Computed values

| formula | symmetry | system | theory | remark | result |
|---|---|---|---|---|---|
| orthorhombic CsB<sub>2</sub>C<sub>6</sub> | Amm2 | +1.6% uniaxial strain along [010], other dimensions held | WC | doubtful: the k-mesh, or the interpolation on it, may be too coarse | density of states within about 0.2 eV of the Fermi level 0.237 states/eV per atom |
| trigonal titanium molybdenum nitride (TiMoN<sub>2</sub>) | P-3m1 | +1% biaxial strain in the (0001) plane | GGA-PBEsol | doubtful | density of states within about 0.2 eV of the Fermi level 0.287 states/eV per atom |
| orthorhombic copper aluminum diselenide | Amm2 | +1% biaxial strain in the (001) plane | rev-vdW-DF2 | - | density of states within about 0.2 eV of the Fermi level 0.211 states/eV per atom; mean Fermi velocity 8.216 10⁵ m/s; energy relative to the unstrained cell 2.349 meV/atom; mean in-plane stress, positive in tension 1.813 GPa |
| cubic intermetallic PdCuNiSn | F-43m | at 5 GPa | MS2 | - | density of states within about 0.2 eV of the Fermi level 0.479 states/eV per atom; mean Fermi velocity 7.302 10⁵ m/s |
| hexagonal tungsten molybdenum nitride (W<sub>2</sub>MoN<sub>3</sub>) | P-6m2 | - | WC | - | density of states within about 0.2 eV of the Fermi level 0.529 states/eV per atom |
| tetragonal vanadium cobalt boride (VCoB<sub>2</sub>) | I-4m2 | - | optB88-vdW | - | density of states within about 0.2 eV of the Fermi level 0.501 states/eV per atom |
| hexagonal intermetallic Al<sub>2</sub>Nb | P6/mmm | - | GGA-PBEsol | - | density of states within about 0.2 eV of the Fermi level 0.596 states/eV per atom; mean Fermi velocity 4.363 10⁵ m/s |
| HfZrNi2Si4 | Pm | +0.75% biaxial strain in the (001) plane | GGA-PBEsol | - | density of states within about 0.2 eV of the Fermi level 0.294 states/eV per atom; energy relative to the unstrained cell 1.111 meV/atom; mean in-plane stress, positive in tension 1.813 GPa |
| cubic intermetallic LiIn | Pm-3m | - | optB88-vdW | - | density of states within about 0.2 eV of the Fermi level 0.321 states/eV per atom; mean Fermi velocity 12.13 10⁵ m/s; energy relative to the Fd-3m structure -27.49 meV/atom |
| hexagonal close-packed ruthenium | - | +1.5% biaxial strain in the (0001) plane | rev-vdW-DF2 | - | density of states within about 0.2 eV of the Fermi level 0.812 states/eV per atom; mean Fermi velocity 6.673 10⁵ m/s; energy relative to the unstrained cell 11.96 meV/atom; mean in-plane stress, positive in tension 9.024 GPa |
| NaRu3Si2 | P6/mmm | - | PW91 | - | density of states within about 0.2 eV of the Fermi level 0.998 states/eV per atom; spin polarisation near the Fermi level -3.65 %; largest spin moment on one atom 0.408 μB |
| orthorhombic iridium ruthenium platinum silicide (Ir<sub>3</sub>Ru<sub>2</sub>PtSi<sub>3</sub>) | Amm2 | - | WC | - | density of states within about 0.2 eV of the Fermi level 0.772 states/eV per atom |
| Cd3GaN | Pm-3m | - | GGA-PBEsol | - | density of states within about 0.2 eV of the Fermi level 0.596 states/eV per atom; shear modulus (Hill average) 12.98 GPa; Young's modulus (Hill average) 36.79 GPa; elastic constant C11 93.65 GPa; elastic constant C12 64.15 GPa; elastic constant C44 11.92 GPa |
| tetragonal W<sub>4</sub>PI | P4mm | - | LDA | doubtful | density of states within about 0.2 eV of the Fermi level 0.602 states/eV per atom |
| rhombohedral copper titanium oxide (CuTiO<sub>2</sub>) | R3m | - | LDA (VWN) | - | density of states within about 0.2 eV of the Fermi level 0.501 states/eV per atom; mean Fermi velocity 3.044 10⁵ m/s |
| rocksalt scandium antimonide | - | - | r²SCAN | - | density of states within about 0.2 eV of the Fermi level 0.143 states/eV per atom |
| trigonal SbNbBi<sub>2</sub>Cl<sub>2</sub> | P3m1 | - | LDA | - | density of states within about 0.2 eV of the Fermi level 0.571 states/eV per atom |
| hexagonal lead germanide (PbGe<sub>3</sub>) | P6<sub>3</sub>mc | - | WC | - | density of states within about 0.2 eV of the Fermi level 0.200 states/eV per atom |
| CSi3 | P3m1 | -1.2% uniaxial strain along [0001] | GGA-PBEsol | - | density of states within about 0.2 eV of the Fermi level 0.243 states/eV per atom; mean Fermi velocity 5.441 10⁵ m/s; uniaxial stress, positive in tension -2.564 GPa |
| body-centered cubic tungsten | - | - | r²SCAN | - | density of states within about 0.2 eV of the Fermi level 0.389 states/eV per atom; mean Fermi velocity 8.459 10⁵ m/s |
| WReSSe3 | - | sheet, +3% biaxial strain in its plane | r²SCAN | - | density of states within about 0.2 eV of the Fermi level 0.519 states/eV per atom |
| trigonal intermetallic RhCo | P3m1 | +2.4% biaxial strain in the (0001) plane | GGA-PBE | - | density of states within about 0.2 eV of the Fermi level 1.370 states/eV per atom; mean Fermi velocity 2.800 10⁵ m/s; spin polarisation near the Fermi level -11.30 %; largest spin moment on one atom 1.732 μB |
| tetragonal Ti<sub>2</sub>CS<sub>2</sub> | I4/mmm | at 6 GPa | r²SCAN | doubtful | density of states within about 0.2 eV of the Fermi level 0.253 states/eV per atom |
| trigonal cesium gold manganese chloride (Cs<sub>2</sub>AuMnCl<sub>6</sub>) | P-3m1 | at 8 GPa | LAK | - | density of states within about 0.2 eV of the Fermi level 0.276 states/eV per atom; spin polarisation near the Fermi level 96.90 %; largest spin moment on one atom 4.221 μB |
| Heusler VNi2Sn | Fm-3m | - | TPSS | not the ground state | density of states within about 0.2 eV of the Fermi level 1.145 states/eV per atom; mean Fermi velocity 1.993 10⁵ m/s; spin polarisation near the Fermi level 48.57 %; largest spin moment on one atom 0.601 μB |
| monoclinic sodium vanadium molybdenum oxide (Na<sub>2</sub>VMoO<sub>4</sub>) | C2/m | +3% biaxial strain in the (010) plane, other dimensions held | GGA-PBEsol | doubtful | density of states within about 0.2 eV of the Fermi level 0.392 states/eV per atom; spin polarisation near the Fermi level 1.17 %; largest spin moment on one atom 1.477 μB; energy relative to the unstrained cell 16.18 meV/atom; mean in-plane stress, positive in tension 8.253 GPa |
| C49 titanium disilicide | Cmcm | - | SCAN | - | density of states within about 0.2 eV of the Fermi level 0.254 states/eV per atom |
| rhombohedral manganese zinc telluride (MnZnTe<sub>2</sub>) | R-3m | +2.4% uniaxial strain along [0001] | GGA-PBEsol | - | density of states within about 0.2 eV of the Fermi level 0.510 states/eV per atom; mean Fermi velocity 4.904 10⁵ m/s; spin polarisation near the Fermi level -2.37 %; largest spin moment on one atom 3.539 μB; energy relative to the unstrained cell 2.646 meV/atom; uniaxial stress, positive in tension 1.503 GPa |
| orthorhombic CoNiPAs | Pmm2 | - | r²SCAN | - | density of states within about 0.2 eV of the Fermi level 0.564 states/eV per atom |
| trigonal hafnium ditelluride | P-3m1 | +2.4% uniaxial strain along [0001], other dimensions held | rev-vdW-DF2 | - | density of states within about 0.2 eV of the Fermi level 0.238 states/eV per atom; mean Fermi velocity 4.276 10⁵ m/s; energy relative to the unstrained cell 1.590 meV/atom; uniaxial stress, positive in tension 0.676 GPa |
| cubic intermetallic NaTl<sub>3</sub> | Pm-3m | - | GGA-PBEsol | - | density of states within about 0.2 eV of the Fermi level 0.512 states/eV per atom; shear modulus (Hill average) 8.90 GPa; Young's modulus (Hill average) 24.32 GPa; elastic constant C11 37.05 GPa; elastic constant C12 26.91 GPa; elastic constant C44 12.97 GPa |
| rhombohedral lead nickel tin sulfide (PbNi<sub>3</sub>SnS<sub>2</sub>) | R-3m | - | GGA-PBE | - | density of states within about 0.2 eV of the Fermi level 0.530 states/eV per atom; shear modulus (Hill average) 27.11 GPa; Young's modulus (Hill average) 70.82 GPa; elastic constant C11 96.23 GPa; elastic constant C12 51.50 GPa; elastic constant C13 45.03 GPa |